DFT results

## Tl2Ag2SeS (Pmma)
GGA-PBEsol results
total-energy difference E − E(ordered P4mm): 2.329 meV atom⁻¹

## rhenium aluminum gallium silicide Re2AlGaSi2 (Pmma)
RPA@r2SCAN results
total-energy difference E − E(ordered P4mm): 5.651 meV atom⁻¹